Computed values

harmonic transition-state theory on RPBE//rev-vdW-DF2 gives the reaction Ru(EtCp)(dmpd)* + O* → Ru(CH3C(CH)CHC(CH2)CH3)(EtCp)* + OH* on Ru(0001) (dmpd: 2,4-dimethylpentadienyl) (remark: an adsorbed state has a lower form, perhaps behind a barrier) a log10 of the forward reaction rate per site in s⁻¹ at unit coverages and 200 °C of 1.0, a log10 of the forward reaction rate per site in s⁻¹ at unit coverages and 300 °C of 3.1 and a log10 of the forward reaction rate per site in s⁻¹ at unit coverages and 400 °C of 4.6.

HSE06 hybrid DFT predicts that Os substitutional at the W site of freestanding single-layer 2H-WSe$_2$ (remark: such sites, shapes and spins missed their lab check) has a net spin magnetic moment (q = 0) of 0.0 Bohr magnetons, a shortest Os–Se interatomic distance at charge 0 of 2.43 Å, a Q$_B$(Os) at q = 0 of 0.25 e, a net spin magnetic moment (q = -1) of 1 Bohr magnetons, a shortest Os–Se interatomic distance at charge -1 of 2.43 Å and a Q$_B$(Os) at q = -1 of 0.27 e.

HSE06 hybrid DFT predicts that the point defect Y$_\text{Si}$ in zinc-blende GeSi (with the pure elements as reservoirs) (remark: a hybrid suits this metal reservoir poorly; not checked against measurements) has a defect formation energy with E$_F$ halfway between the VBM and CBM of 1.77 eV, an equilibrium charge state for a mid-gap Fermi level of -1 e and a charge-state -1 formation energy (E$_F$ at the VB maximum) of 2.31 eV.

r²SCAN ΔSCF on r²SCAN+rVV10 geometries predicts that an O atom (in C6H18N3O3Sn; bonded to O and C; accepting an H bond from O) of the adsorbed product of the step O-Sn(NMe2)3* + O3 → O-Sn(NMe2)2(NMeCH2-OOOH)* (earlier: Sn(NMe2)4 binds at O-H and loses NMe2 as HNMe2) on α-cristobalite SiO2(101) with 4.9 single silanols per nm² (coverage 0.61 per nm²) (remark: not checked against measurements; the product may have lower forms) has an initial-state (IS) contribution to the O 1s core-electron binding energy (CEBE) shift from O bound to another O atom in gaseous O$_3$ of -0.53 eV.